[PBEsol] MgIn7La4Pt2Li2 [P1]: density of states within about 0.4 eV of the Fermi level = 0.630 states/eV per atom
[HSE06] Y8C4Bi [C2/m], neutral C vacancy (site 2 of 2), 26-atom cell: density of states within about 0.4 eV of the Fermi level = 0.637 states/eV per atom
[r²SCAN+SOC] La2RhPtP2 [P3m1], neutral Rh on the P site (Rh_P) (next to 3 Rh), supercell size: 54 atoms: density of states within about 0.4 eV of the Fermi level = 0.443 states/eV per atom
[PBEsol] ordered MgHf0.5Zr0.5Rh2 [P4/mmm], neutral Rh monovacancy (V_Rh), supercell size: 32 atoms: density of states within about 0.4 eV of the Fermi level = 0.408 states/eV per atom
[PBEsol] PdNi2S4 [I41/amd], Zn substituting for Ni, 1 in 8: density of states within about 0.4 eV of the Fermi level = 0.548 states/eV per atom
[HSE06] Ca2Cu3Ge [P63/mmc]: density of states within about 0.4 eV of the Fermi level = 0.338 states/eV per atom
[HSE06] MnSn2SbO8 [Cmmm]: density of states within about 0.4 eV of the Fermi level = 0.000 states/eV per atom, largest spin moment on one atom = 3.520 μB
[r²SCAN] Ti3Ni4 [R-3]: density of states within about 0.4 eV of the Fermi level = 0.782 states/eV per atom
[HSE06] Sc2FeAl4Si2 [I4/mmm]: density of states within about 0.4 eV of the Fermi level = 0.322 states/eV per atom
[r²SCAN] Zr6RhSn [Pm-3], Au-for-Rh substitution (Au_Rh), site fraction 1/4: density of states within about 0.4 eV of the Fermi level = 1.014 states/eV per atom
[HSE06] Fe11Si [C2/m]: density of states within about 0.4 eV of the Fermi level = 0.385 states/eV per atom, spin polarisation near the Fermi level = -37.93 %, largest spin moment on one atom = 3.059 μB
[HSE06] Ca2Zn2In [P4/mbm]: density of states within about 0.4 eV of the Fermi level = 0.472 states/eV per atom
[vdW-DF-cx] WNi7 [P-6m2], Pd-for-Ni substitution (Pd_Ni) (site 3 of 3), site fraction 1/21: density of states within about 0.4 eV of the Fermi level = 1.279 states/eV per atom
[r²SCAN] Hf5In3 [Cmmm]: density of states within about 0.4 eV of the Fermi level = 0.750 states/eV per atom
[r²SCAN] La2Cr2C3 [C2/m], Fe substituting for Cr, 1 in 8: density of states within about 0.4 eV of the Fermi level = 0.655 states/eV per atom
[r²SCAN] Ba3SrPt3 [R-3]: density of states within about 0.4 eV of the Fermi level = 0.493 states/eV per atom
[r²SCAN] Zr7Te [Fm-3m], neutral Te on the Zr site (Te_Zr) (next to 12 Zr), supercell size: 32 atoms: density of states within about 0.4 eV of the Fermi level = 1.033 states/eV per atom
[r²SCAN+SOC] Zr6VSb2 [P31m], neutral H interstitial, 27-atom cell: density of states within about 0.4 eV of the Fermi level = 0.794 states/eV per atom
[HSE06] ScIn2Hf4N7 [C2/m], neutral In monovacancy (V_In), supercell size: 28 atoms: density of states within about 0.4 eV of the Fermi level = 0.167 states/eV per atom
[HSE06] La4Bi3Te [I4/mmm], Ge-for-Bi substitution (Ge_Bi) (site 1 of 2), site fraction 1/12: density of states within about 0.4 eV of the Fermi level = 0.238 states/eV per atom
[vdW-DF-C09] Pt7NiSi8 [Pm], Au-for-Pt substitution (Au_Pt) (site 7 of 7), site fraction 1/14: density of states within about 0.4 eV of the Fermi level = 0.282 states/eV per atom
[HSE06] Ca4Pt3 [R-3m], neutral Ca monovacancy (V_Ca) (5-fold site), supercell size: 28 atoms: density of states within about 0.4 eV of the Fermi level = 0.278 states/eV per atom
[PBEsol] SrMoF6 [Fm-3m] (remark: doubtful: the average over energy may be far from the value at the Fermi level itself, and can even change the other way): density of states within about 0.4 eV of the Fermi level = 0.516 states/eV per atom
[r²SCAN] VCuZn6 [P4/mmm], neutral vanadium monovacancy (v_V), supercell size: 32 atoms (remark: doubtful): density of states within about 0.4 eV of the Fermi level = 0.314 states/eV per atom, spin polarisation near the Fermi level = 15.91 %, net spin moment of the cell = 1.503 μB, largest spin moment on one atom = 1.714 μB
[HSE06] Si3C4 [Imm2], Ga-for-Si substitution (Ga_Si) (site 6 of 6), 16.7% Ga substitution: density of states within about 0.4 eV of the Fermi level = 0.096 states/eV per atom
[r²SCAN+rVV10] Ni6ZnSn [P-6m2], neutral Zn on the Ni site (Zn_Ni) (site 1 of 2), supercell size: 24 atoms: density of states within about 0.4 eV of the Fermi level = 0.858 states/eV per atom, largest spin moment on one atom = 0.227 μB
[HSE06] MoP2 [Cmc21], Cd substituting for Mo, 1 in 12: density of states within about 0.4 eV of the Fermi level = 0.150 states/eV per atom
[HSE12] V3Mo [Fm-3m], neutral Mo monovacancy (v_Mo), supercell size: 32 atoms: density of states within about 0.4 eV of the Fermi level = 0.982 states/eV per atom
[r²SCAN-L] Ge3SiC [Cm]: density of states within about 0.4 eV of the Fermi level = 0.046 states/eV per atom
[WC] La2Rh3Au [R-3m]: density of states within about 0.4 eV of the Fermi level = 0.677 states/eV per atom
[r²SCAN-L] V2MoPd [P4/nmm] (remark: doubtful: the average over energy may be far from the value at the Fermi level itself, and can even change the other way): density of states within about 0.4 eV of the Fermi level = 0.856 states/eV per atom
[rMGGAC] HfZr2CN2 [I4/mmm], P-for-C substitution (P_C), site fraction 1/5: density of states within about 0.4 eV of the Fermi level = 0.276 states/eV per atom